First-principles data

r2SCAN+rVV10 run on 6-cation-layer rutile (P42/mnm) GeO2(101) slab in vacuum, 2 by 1 cell, each surface having taken up 5 HF for every 46 Å² (remark: not checked against measurements; some molecules are loosely bound and turn easily; sensitive to the arrangement of H) finished: (d_1,2 − d_bulk)/d_bulk for cation planes numbered from the face with higher E_vac = 0.2 %, (d_2,3 − d_bulk)/d_bulk for cation planes numbered from the face with higher E_vac = 0.0 %, (d_3,4 − d_bulk)/d_bulk for cation planes numbered from the face with higher E_vac = 0.0 %, (d_4,5 − d_bulk)/d_bulk for cation planes numbered from the face with higher E_vac = 0.0 %, (d_5,6 − d_bulk)/d_bulk for cation planes numbered from the face with higher E_vac = 0.2 %
r2SCAN+rVV10 run on vacuum-separated Hf0.5Zr0.5O2 (111) slab containing 10 cation planes and constructed from the non-centrosymmetric orthorhombic structure (space group Pca2_1), polar axis along c, alternating Hf and Zr planes, clean surfaces (remark: this method missed its lab check) finished: relaxation of the metal-layer spacing d_1,2 compared with the bulk crystal (first layer on the positive side of the polarization) = 0.1 %, relaxation of the metal-layer spacing d_2,3 compared with the bulk crystal (first layer on the positive side of the polarization) = 0.5 %, relaxation of the metal-layer spacing d_3,4 compared with the bulk crystal (first layer on the positive side of the polarization) = 0.5 %, relaxation of the metal-layer spacing d_4,5 compared with the bulk crystal (first layer on the positive side of the polarization) = 0.5 %, relaxation of the metal-layer spacing d_5,6 compared with the bulk crystal (first layer on the positive side of the polarization) = 0.5 %, relaxation of the metal-layer spacing d_6,7 compared with the bulk crystal (first layer on the positive side of the polarization) = 0.5 %